Computed values

According to r2SCAN, hexagonal VO in P-62m, No. 189 (remark: doubtful: the run may have ended in a false, metastable or unconverged electronic or spin state) has a net magnetic moment μ of 0.51 Bohr magnetons per atom. According to r2SCAN, rutile VO2 (-0.75% uniaxial deformation along [110]) has a net magnetic moment μ of 0.33 Bohr magnetons per atom. According to PBEsol, Sr2CuTeO6 in I4/m has a net magnetic moment μ of 0.10 Bohr magnetons per atom. According to rev-vdW-DF2, orthorhombic PtNO2F6 in Cmmm, No. 65 (+1.6% uniaxial deformation along [010]) has a net magnetic moment μ of 0.10 Bohr magnetons per atom. At the r2SCAN level, Hf4CoSe8 in C2/m shows a net magnetic moment μ of 0.15 Bohr magnetons per atom. According to r2SCAN, Sr2CaCoS6 in P21/c (spins ferromagnetic) has a net magnetic moment μ of 0.10 Bohr magnetons per atom. At the WC level, TaCo2Ni in I-4m2 (+4.5% shear strain between [100] and [001]) shows a net magnetic moment μ of 0.40 Bohr magnetons per atom. At the AM05 level, monoclinic Ni2FeTe4 in C2/m, No. 12 (biaxially strained by +1% in the (100) plane) shows a net magnetic moment μ of 0.11 Bohr magnetons per atom.